Crystal	Symmetry	System	Method	Result
Ga<sub>2</sub>S<sub>2</sub>Se	No. 44	-	mBJ	computed direct gap E<sub>g</sub>,dir 1.797 eV
Mg5ZnTeS2Se3	P1	-	PET-OMat-S+D3(BJ) (machine-learned potential)	enthalpy of formation -1.1 eV per atom
Ti<sub>5</sub>TaSb<sub>2</sub>	No. 115	-	HSE06	computed electronic band gap 0.0 eV
Sr<sub>6</sub>ZrO<sub>8</sub>	No. 225	uniaxially strained by +1.5% along [111]	vdW-DF3-opt2	strain energy per atom 1.611 meV atom⁻¹; σ<sub>uniaxial</sub> (tensile > 0) 2.100 GPa
MgPtPd2	P4/mmm	-	optPBE-vdW	C<sub>13</sub> 128.3 GPa; C<sub>33</sub> 183.6 GPa; C<sub>44</sub> 73.08 GPa; Poisson's ratio (Voigt–Reuss–Hill average) 0.349; longitudinal wave speed c<sub>L</sub> in a polycrystal 4.277 km/s; transverse sound velocity v<sub>t</sub> of the polycrystalline aggregate 2.062 km/s
ordered Ta<sub>3</sub>ZnAl<sub>0.5</sub>In<sub>1.5</sub>	No. 107	-	optB88-vdW	cell volume per atom 18 Å³/atom
TaTiRu<sub>4</sub>Rh<sub>2</sub>	No. 123	-	PBEsol	electronic density of states near the Fermi level (within about 0.2 eV) 1.051 states/eV per atom; shear modulus (VRH average) 137.2 GPa; VRH Young's modulus 355.0 GPa; C<sub>11</sub> 500.6 GPa; C<sub>12</sub> 136.1 GPa; C<sub>13</sub> 229.8 GPa
B3P2Sb	P3m1	+0.75% biaxial strain in the (0001) plane	r2SCAN	computed direct gap E<sub>g</sub>,dir 1.666 eV